Compound & Space group & System & Theory & Result & experimental value \\
\hline
HgBeTe2 & I-42d, No. 122 & - & r²SCAN+rVV10 & ρ$_{calc}$ 6.97 g cm⁻³; signed distance to the hull of all other phases (positive above) 13 meV atom⁻¹; cohesive energy of the solid 2.71 eV atom⁻¹ & - \\
SrPd$_{3}$O$_{4}$ & #223 & - & r²SCAN & ρ$_{calc}$ 7.83 g cm⁻³; signed distance to the hull of all other phases (positive above) -87 meV atom⁻¹; cohesive energy of the solid 4.49 eV atom⁻¹ & - \\
Mg8Cd16Zn7MnSe32 & I-4 & - & r²SCAN+rVV10 & ρ$_{calc}$ 4.97 g cm⁻³; signed distance to the hull of all other phases (positive above) 13 meV atom⁻¹; cohesive energy of the solid 3.08 eV atom⁻¹ & - \\
Ag$_{2}$CuPSe$_{4}$ & #1 & no spin & r²SCAN & ρ$_{calc}$ 5.70 g cm⁻³; cohesive energy of the solid 3.06 eV atom⁻¹ & - \\
TbCoGe & #62 & - & r²SCAN & ρ$_{calc}$ 9.03 g cm⁻³; signed distance to the hull of all other phases (positive above) 25 meV atom⁻¹; total DOS at the Fermi energy 0.81 per eV per atom & - \\
LaGeSe$_{3}$ & #14 & - & r²SCAN+rVV10 & ρ$_{calc}$ 5.60 g cm⁻³; signed distance to the hull of all other phases (positive above) 1 meV atom⁻¹; cohesive energy of the solid 4.61 eV atom⁻¹ & - \\
chalcopyrite cadmium silicon arsenide & - & - & r²SCAN+rVV10 & ρ$_{calc}$ 5.10 g cm⁻³; signed distance to the hull of all other phases (positive above) -48 meV atom⁻¹; cohesive energy of the solid 3.25 eV atom⁻¹ & density 5.12 g/cm³ (chalcopyrite, 298 K, X-ray) \\
In$_{28}$Ga$_{3}$BO$_{48}$ & #2 & - & r²SCAN & ρ$_{calc}$ 6.83 g cm⁻³; signed distance to the hull of all other phases (positive above) 71 meV atom⁻¹; cohesive energy of the solid 4.56 eV atom⁻¹ & - \\
Dy$_{3}$HfN$_{4}$ & #65 & - & r²SCAN & ρ$_{calc}$ 10.99 g cm⁻³; signed distance to the hull of all other phases (positive above) 9 meV atom⁻¹; total DOS at the Fermi energy 0.14 per eV per atom & - \\
ferric arsenate & #62 & - & r²SCAN+U & ρ$_{calc}$ 4.54 g cm⁻³; signed distance to the hull of all other phases (positive above) -29 meV atom⁻¹ & FeAsO4 (monoclinic, P21/c): density 4.32 g/cm³ (single crystal, specific gravity) \\
Zr$_{2}$Se$_{2}$S & #12 & - & r²SCAN & ρ$_{calc}$ 5.56 g cm⁻³; signed distance to the hull of all other phases (positive above) 20 meV atom⁻¹; cohesive energy of the solid 5.55 eV atom⁻¹; total DOS at the Fermi energy 0.50 per eV per atom & - \\
ZrMoO$_{5}$ & #15 & - & r²SCAN & ρ$_{calc}$ 3.84 g cm⁻³; signed distance to the hull of all other phases (positive above) 88 meV atom⁻¹; cohesive energy of the solid 6.35 eV atom⁻¹ & - \\
Ba$_{8}$IrO$_{2}$ & #12 & - & r²SCAN+rVV10 & ρ$_{calc}$ 4.14 g cm⁻³; signed distance to the hull of all other phases (positive above) 54 meV atom⁻¹; cohesive energy of the solid 3.90 eV atom⁻¹; total DOS at the Fermi energy 0.51 per eV per atom & - \\
Tc$_{5}$Si$_{3}$ & #140 & - & PBEsol & ρ$_{calc}$ 9.05 g cm⁻³; signed distance to the hull of all other phases (positive above) 50 meV atom⁻¹; total DOS at the Fermi energy 0.87 per eV per atom & Tc5Si3 (phase not stated): density 8.968 g/cm³ (X-ray) \\
HfW$_{15}$C$_{16}$ & #42 & - & r²SCAN & ρ$_{calc}$ 15.39 g cm⁻³; signed distance to the hull of all other phases (positive above) 80 meV atom⁻¹; cohesive energy of the solid 7.89 eV atom⁻¹; total DOS at the Fermi energy 0.25 per eV per atom & - \\
Zr$_{15}$RuO$_{32}$ & #1 & - & r²SCAN & ρ$_{calc}$ 6.12 g cm⁻³; signed distance to the hull of all other phases (positive above) 49 meV atom⁻¹; cohesive energy of the solid 7.34 eV atom⁻¹ & - \\